| formula | symmetry | case | functional | result |
|---|---|---|---|---|
| MgCu5 | #216 | (100)-oriented surface | r2SCAN | work function 4.45 eV |
| LiRh2Si2 | P4/mbm | - | PBEsol | bulk modulus 181 GPa |
| Pu11Ru4Sn9 | #65 | - | r2SCAN | net magnetic moment 2.36 μB/atom |
| TiNb3C4 | #65 | - | r2SCAN | shear modulus 212 GPa; Young's modulus 515 GPa |